Formula; Space group; System; Method; Result
In2Al5As4Bi3; R3m, rhombohedral; -; MACE-MPA-0 (machine-learned potential); volume 28.7 Å³/atom
GaAl2As3; I-4m2; +2% uniaxial strain along [001], other dimensions held; optPBE-vdW; "energy relative to the unstrained cell 2.834 meV/atom; uniaxial stress, positive in tension 1.961 GPa"